Computed values

Nb4SnSiC2 [P-6m2, No. 187] by r²SCAN -> volume-normalized absorption cross section of a small nanosphere in water (400–700 nm) 13 μm²/μm³, volume-normalized absorption cross section of a small nanosphere in water (700–1350 nm) 5.3 μm²/μm³
Pd6In3Ga [P21/m, No. 11] by r²SCAN -> Pd 4d partial density of states at the Fermi level per eV per Pd atom 0.27, In 5s partial density of states at the Fermi level per eV per In atom 0.074, In 5p partial density of states at the Fermi level per eV per In atom 0.33, Ga 4s partial density of states at the Fermi level per eV per Ga atom 0.069, Ga 4p partial density of states at the Fermi level per eV per Ga atom 0.37
Na2V(SO4)F3 [P-1, No. 2] by HSE -> theoretical minimum direct band gap 3.60 eV
Y3ScC2 [C2/m] by r2SCAN+rVV10 -> atomic volume 21.7 Å³/atom
MnFe2Br8 [C2/m] by r2SCAN+U+rVV10 -> first-neighbor distance r(Fe–Br) 2.29 Å, first-neighbor distance r(Mn–Br) 2.68 Å
YScMgRu [P4mm] by r²SCAN -> reflectivity for light of wavelength 450 nm 48 %, reflectivity for light of wavelength 550 nm 56 %, reflectivity for light of wavelength 633 nm 53 %, reflectivity for light of wavelength 650 nm 53 %
HgMnCl4 [R-3m] by r2SCAN+U+rVV10 shifted to the HSE06 gap -> n(0) 1.93, high-frequency dielectric constant 3.72, optical constant n at 589 nm 1.97, Δn (long-wavelength limit) 0.038, birefringence Δn at 589 nm 0.040, νd 27
Ti5RhPd4 [P4/mmm, No. 123] by r²SCAN -> Vzz(Rh) 6.23 ×10²¹ V/m², Rh-site field-gradient asymmetry parameter 0.00
C6H14F4HfN2O2 [C2/c, No. 15] by r2SCAN+rVV10 -> distance to the convex hull 142 meV per atom, cohesive energy Ec 4.57 eV/atom, volumetric mass density 2.52 g/cm³, SOC-corrected formation energy -0.970 eV/atom
AgCu2PS4 [I-42m, No. 121] by r²SCAN -> Vzz(P) 0.043 ×10²¹ V/m², P-site field-gradient asymmetry parameter 0.00, Vzz(S) 17.6 ×10²¹ V/m², S-site field-gradient asymmetry parameter 0.15, magnitude of CQ(S) 29.6 MHz, highest S NQR frequency 14.8 MHz
CsCo2PuBr8 [R-3, No. 148] by HSE -> maximum absolute site-projected moment within Pu spheres 4.80 μ_B, maximum absolute site-projected moment within Co spheres 2.59 μ_B
Ti5CrIr4 [P4/mmm, No. 123] by r²SCAN -> volume dependence of the magnetic moment, ∂ln m/∂ln V 7.86, bulk modulus −V(∂P/∂V) 209 GPa